According to r²SCAN+rVV10//rev-vdW-DF2, CHCCHCHCCH(ads) → CHCCHCHCC(ads) + H(ads) on the Ru(10-11) surface (remark: not checked against measurements) has a reaction energy (each species adsorbed separately) of -0.32 eV.

According to r²SCAN+rVV10, the reaction Mo(CO)6 → Mo(CO)6* (between the inhibitors) at a full inhibitor layer of butylamine (bound by BuNH2 → C4H10N* + ½ H2; 5.9 per nm²), less one molecule per cell, on bare (110) face of molybdenum (supercell area of 1.54 nm²) (remark: not checked against measurements) has a reaction energy (from the separated reactants to the adsorbed products) of -3.58 eV.

According to PBE0-D3(BJ) on r²SCAN+rVV10 geometries, the reaction Si-N + HF → Si-F + H-N of one molecule with one Si-N bond in amorphous Si3N4 (at one 1.66 Å bond picked for a low transition state, with the attacked Si bonded to 4 N, and the leaving N to 3 Si at angles of 113° and 121° to the bond) (remark: the same calculation in r2SCAN+rVV10 missed its lab check on reaction energies; a learned potential made the glass; the attacked bond doesn't fully break) has a reaction energy (from the free gas and the empty glass, negative if favourable) of -1.58 eV.

According to rev-vdW-DF2//r²SCAN+rVV10, the reaction O-H* + Hf(MeCp)2Me(OMe) → O-Hf(MeCp)2(OMe)* + CH4 (Hf(MeCp)2Me(OMe) = methoxo(methyl)bis(methylcyclopentadienyl)hafnium) on amorphous SiO2 with 4.1×10¹⁴ OH/cm² (supercell area of 1.45 nm²) (remark: not checked against measurements; one patch of a glass that a learned potential made; the gaseous product is hardly bound there; the reference surface relaxed to a lower form; the slab has a lower form) has a reaction energy (from the separated reactants to the adsorbed products) of -2.60 eV.

At the RPBE//rev-vdW-DF2 level, H atom transfer from adsorbed Si2H6 to the Si-terminated Mo3Si(110) surface, leaving SiH3SiH2* (remark: not checked against measurements; an adsorbate has partly split) shows a reaction energy (each species adsorbed separately) of -0.31 eV.

According to optB88-vdW//rev-vdW-DF2, SiHF2(ads) → SiHF(ads) + F(ads) on the Ir(111) surface (remark: not checked against measurements) has a reaction energy (each species adsorbed separately) of 1.10 eV.

According to rev-vdW-DF2//r²SCAN+rVV10, the reaction Hf(NMe2)4 → Hf(NMe2)3* + NMe2* (Hf(NMe2)4 = tetrakis(dimethylamido)hafnium) at a full inhibitor layer of 3-hexyne (bound by hexyne → C6H9* + ½ H2; 2.7 per nm²), less one molecule per cell, on bare (111) face of copper (supercell area of 1.48 nm²) (remark: not checked against measurements; the inhibitors move aside, over an unknown barrier) has a reaction energy (from the separated reactants to the adsorbed products) of 0.70 eV.

At the rev-vdW-DF2 level, the reaction AlH(CH3)2* → AlH(CH3)* + CH3* on Al/Ni-terminated NiAl(110) (remark: this method puts whole depositions too far uphill) shows a reaction energy (each species adsorbed separately) of 0.28 eV.

At the rev-vdW-DF2 level, the elementary step CH3CHCH2N(CH3)CH3* + * → CH3CHCHN(CH3)CH3* + H* on θ-CuAl2(001) with Al termination (remark: not checked against measurements) shows a reaction energy (each species adsorbed separately) of 0.43 eV.

According to RPBE//rev-vdW-DF2, the reaction SiBr4* → SiBr3* + Br* on Si-terminated NbSi2(10-12) (remark: not checked against measurements) has a reaction energy (each species adsorbed separately) of -0.97 eV.

According to optB88-vdW//rev-vdW-DF2, CH3NHCH2(ads) → CH3NHCH(ads) + H(ads) on the Rh(111) surface (remark: not checked against measurements) has a reaction energy (each species adsorbed separately) of -0.04 eV.

According to rev-vdW-DF2//r²SCAN+rVV10, the reaction NH2* + H* → NH3(g) (recombinative desorption) at two neighbouring top atoms (Ga-NH2 and Ga-H) on otherwise H-covered GaN(0001), strained by −3.0% in its plane (H on three top atoms in four, 0.99 nm² cell) (remark: not checked against measurements; the surface rearranged as it relaxed) has a reaction energy (to the separated products) of 2.75 eV, a reaction energy (to the adsorbed products, before desorption) of 1.14 eV and a desorption energy of the gaseous product of 1.61 eV.

According to optB88-vdW//rev-vdW-DF2, H loss from NHN* to give N2* and H* on the N-terminated (10-11) facet of epsilon-TaN (remark: not checked against measurements) has a reaction energy (each species adsorbed separately) of -0.36 eV.

According to RPBE//rev-vdW-DF2, the reaction TiCp(NH)* → Ti(Cp)* + NH* on N/Ti-terminated TiN(100) (remark: this method puts whole depositions too far uphill) has a reaction energy (each species adsorbed separately) of 1.82 eV.

According to optB88-vdW//rev-vdW-DF2, scission of surface-bound P2 to 2 surface-bound P atoms on the Al/Rh termination of RhAl(110) (remark: not checked against measurements; an adsorbate's atoms are at most weakly bonded to each other) has a reaction energy (each species adsorbed separately) of 0.23 eV.

According to r²SCAN on r²SCAN+rVV10 geometries, the reaction Si-N + HCl → Si-Cl + H-N of one molecule with one Si-N bond in amorphous Si36N22C28H54 (SiCN:H, [H] = 39 at.%) (one representative 1.77 Å bond, attacked Si coordinated by 1 N and 3 C, leaving N by 3 Si at 113° and 119° to that bond) (remark: the same calculation in r2SCAN+rVV10 missed its lab check on reaction energies; the glass is a bond-switching model) has a reaction energy (from the free gas and the empty glass, negative if favourable) of 0.94 eV.